Calculated properties

We ran DFT (PBEsol) on Zn₅S₃Se₂ (space group C2, #5) and found that its ε∞ (isotropic average) is 6.616 and its zero-frequency electronic refractive index (directional average) is 2.572.
We ran DFT (PBEsol) on CuBSTe (space group I2₁2₁2₁, #24) (remark: doubtful) and found that its ε∞ (isotropic average) is 11.10 and its zero-frequency electronic refractive index (directional average) is 3.332.
When Yb₆O₆SeS₂ (space group P3̄1m, #162) is calculated with DFT (PBEsol), the ε∞ (isotropic average) is 5.333, the E_onset (α = 10 μm⁻¹) is 4.322 eV, the reflectivity at 589 nm is 18.21 %, the n at 589 nm is 2.489, the extinction coefficient κ (λ = 589 nm) is 0.000 and the n at 193 nm is 3.154.
We ran DFT (PBEsol) on Rb₂PdH₄ (space group I4/mmm, #139) and found that its ε∞ (isotropic average) is 2.875, its zero-frequency electronic refractive index (directional average) is 1.696 and its extraordinary minus ordinary refractive index is -0.046.
We ran r2SCAN+D3(BJ)-ATM on Sr₂PoS (space group P4/mmm, #123) and found that its ε∞ (isotropic average) is 5.216, its zero-frequency electronic refractive index (directional average) is 2.284 and its extraordinary minus ordinary refractive index is -0.039.
We ran DFT (PBEsol) on Sr₂HfZrO₆ (space group Fm3̄m, #225) and found that its ε∞ (isotropic average) is 4.536, its zero-frequency electronic refractive index (directional average) is 2.130 and its extraordinary minus ordinary refractive index is 0.000.
We ran DFT (PBEsol) on BaCaMgMoO6 (space group F-43m) and found that its ε∞ (isotropic average) is 5.016, its zero-frequency electronic refractive index (directional average) is 2.240 and its extraordinary minus ordinary refractive index is 0.000.
We ran DFT (PBEsol) on Sc₅As₃Se₃ (space group Pmm2, #25) (remark: doubtful) and found that its ε∞ (isotropic average) is 7.318 and its zero-frequency electronic refractive index (directional average) is 2.705.
When Rb₂KTa₃O₉ (space group P3m1, #156) is calculated with DFT (PBEsol), the ε∞ (isotropic average) is 5.514, the zero-frequency electronic refractive index (directional average) is 2.348 and the extraordinary minus ordinary refractive index is -0.016.
When ZrGeSSe3 (space group Cmc21) is calculated with SG4 (remark: doubtful), the ε∞ (isotropic average) is 9.449 and the zero-frequency electronic refractive index (directional average) is 3.074.
We ran DFT (PBEsol) on NaAgZnSnS4 (space group I-4) (remark: doubtful) and found that its ε∞ (isotropic average) is 6.393 and its zero-frequency electronic refractive index (directional average) is 2.528.
When Sc₂GaAl₂N₅ (space group R3̄m, #166) is calculated with r2SCAN+D3(BJ), the ε∞ (isotropic average) is 6.991 and the zero-frequency electronic refractive index (directional average) is 2.644.